DFT results

Crystal & Space group & System & Theory & Remark & Result \\
\hline
Nb2Ba4O9 & P6_3/m & N interstitial (N(i)) & r2SCAN & with one O atom pushed out of its site & binding energy of one added N atom -2.93 eV; volume that one added N atom takes up 4.8 Å³ \\
ZnPd12Hf3 & P4/mmm & N interstitial (N(i)) & r2SCAN & - & binding energy of one added N atom -1.15 eV; volume that one added N atom takes up 9.2 Å³; change of the cell's net moment with one N atom added 0.00 μB \\
Zr2Hf3N4 & C2/m & N self-interstitial (N(i)) & r2SCAN & - & binding energy of one added N atom 3.81 eV; volume that one added N atom takes up -0.3 Å³; change of the cell's net moment with one N atom added 0.00 μB \\
Ba2Zn2P3 & C2/m & interstitial N & r2SCAN+rVV10 & - & binding energy of one added N atom 0.14 eV; volume that one added N atom takes up 28.4 Å³; change of the cell's net moment with one N atom added 1 μB \\
Sc6Sb5Te & C2/m & N interstitial (N(i)) & r2SCAN+rVV10 & - & binding energy of one added N atom -0.06 eV; volume that one added N atom takes up 14.5 Å³; change of the cell's net moment with one N atom added 0.00 μB \\
Ba5Ga6O14 & Cmc21 & interstitial N & r2SCAN & with one O atom pushed out of its site & binding energy of one added N atom -2.60 eV; volume that one added N atom takes up 9.0 Å³ \\
TiZr3N4 & R-3m & N self-interstitial (N(i)) & r2SCAN & - & binding energy of one added N atom -2.92 eV; volume that one added N atom takes up 11.8 Å³; change of the cell's net moment with one N atom added 0.00 μB \\
Al3Zr3C & Fd-3m & N interstitial (N(i)) & r2SCAN & - & binding energy of one added N atom 3.32 eV; volume that one added N atom takes up 0.7 Å³; change of the cell's net moment with one N atom added 0.00 μB \\
Nb8SrO14 & Pbam & N interstitial (N(i)) & PBEsol & may include the filling of a band & binding energy of one added N atom 0.12 eV \\
MgZr2N3 & Pnma & interstitial N & r2SCAN & - & binding energy of one added N atom -2.41 eV; volume that one added N atom takes up 8.1 Å³; change of the cell's net moment with one N atom added 0.00 μB \\
Rh5W & Cmmm & N interstitial (N(i)) & r2SCAN & - & binding energy of one added N atom -1.09 eV; volume that one added N atom takes up 7.7 Å³; change of the cell's net moment with one N atom added 0.00 μB \\
tetragonal diplatinum silicide & - & N interstitial (N(i)) & r2SCAN & - & binding energy of one added N atom -3.22 eV; volume that one added N atom takes up 7.3 Å³; change of the cell's net moment with one N atom added 0.00 μB \\
Mg2InSbN4 & Pmn21 & interstitial N & r2SCAN & - & binding energy of one added N atom -3.08 eV; volume that one added N atom takes up 12.5 Å³; change of the cell's net moment with one N atom added 1 μB \\
ZrHf3N4 & P6_3/mmc & N self-interstitial (N(i)) & r2SCAN & - & binding energy of one added N atom -1.71 eV; volume that one added N atom takes up 12.4 Å³; change of the cell's net moment with one N atom added 0.00 μB \\
Zn7Mo & Fm-3m & N interstitial (N(i)) & r2SCAN & sensitive to the k-mesh & binding energy of one added N atom -1.01 eV \\
IrNbGe & Pnma & N interstitial (N(i)) & r2SCAN & - & binding energy of one added N atom -0.96 eV; volume that one added N atom takes up 7.1 Å³; change of the cell's net moment with one N atom added 0.00 μB \\
Pd5Si & C2/m & N interstitial (N(i)) & r2SCAN & - & binding energy of one added N atom -1.66 eV; volume that one added N atom takes up 9.7 Å³; change of the cell's net moment with one N atom added 0.00 μB \\
In9Ag17 & Cm & N interstitial (N(i)) & r2SCAN & sensitive to the k-mesh & binding energy of one added N atom -1.65 eV \\
Nb14S5 & Pnma & N interstitial (N(i)) & r2SCAN & - & binding energy of one added N atom 2.24 eV; volume that one added N atom takes up 4.5 Å³; change of the cell's net moment with one N atom added 0.00 μB \\
TaGe & P2_13 & N interstitial (N(i)) & r2SCAN & - & binding energy of one added N atom -0.64 eV; volume that one added N atom takes up 9.7 Å³; change of the cell's net moment with one N atom added 0.00 μB \\
GaAg3Mg2 & Cmmm & N interstitial (N(i)) & r2SCAN & - & binding energy of one added N atom -0.47 eV; volume that one added N atom takes up 7.5 Å³; change of the cell's net moment with one N atom added 0.00 μB \\
Y3Ni19B10 & C2/m & interstitial N & r2SCAN & - & binding energy of one added N atom -0.57 eV; volume that one added N atom takes up 7.5 Å³; change of the cell's net moment with one N atom added 0.00 μB \\
Cu3Ni2La3 & Cmcm & N interstitial (N(i)) & r2SCAN & - & binding energy of one added N atom 1.59 eV; volume that one added N atom takes up 0.3 Å³; change of the cell's net moment with one N atom added 0.00 μB \\
Zn2Mo3N & P4_132 & N self-interstitial (N(i)) & r2SCAN & - & binding energy of one added N atom -1.37 eV; volume that one added N atom takes up 11.4 Å³; change of the cell's net moment with one N atom added 0.00 μB \\
Zr4N5 & C2/m & N self-interstitial (N(i)) & r2SCAN & - & binding energy of one added N atom -1.05 eV; volume that one added N atom takes up 4.4 Å³; change of the cell's net moment with one N atom added 0.00 μB \\
cubic cadmium monosulfide & F-43m & N interstitial (N(i)) & r2SCAN & - & binding energy of one added N atom -3.74 eV; volume that one added N atom takes up 13.8 Å³; change of the cell's net moment with one N atom added 1 μB \\
TiHf5C5 & C2/m & N interstitial (N(i)) & r2SCAN & - & binding energy of one added N atom 4.88 eV; volume that one added N atom takes up -0.8 Å³; change of the cell's net moment with one N atom added 0.00 μB \\
NaCl-type indium monophosphide & - & N interstitial (N(i)) & r2SCAN & sensitive to the k-mesh & binding energy of one added N atom -0.56 eV \\
Ta2HfN & P4/nmm & N self-interstitial (N(i)) & r2SCAN & sensitive to the k-mesh & binding energy of one added N atom 3.06 eV \\
CoFe5 & Cmmm & N interstitial (N(i)) & r2SCAN & - & binding energy of one added N atom -0.04 eV; volume that one added N atom takes up 7.8 Å³; change of the cell's net moment with one N atom added -0.93 μB \\
InCu2Pd8 & C2/m & N interstitial (N(i)) & r2SCAN & - & binding energy of one added N atom -1.73 eV; volume that one added N atom takes up 9.7 Å³; change of the cell's net moment with one N atom added 0.00 μB \\
Al2Fe21B6 & Fm-3m & N interstitial (N(i)) & r2SCAN & - & binding energy of one added N atom -0.14 eV; volume that one added N atom takes up 6.1 Å³; change of the cell's net moment with one N atom added 0.78 μB \\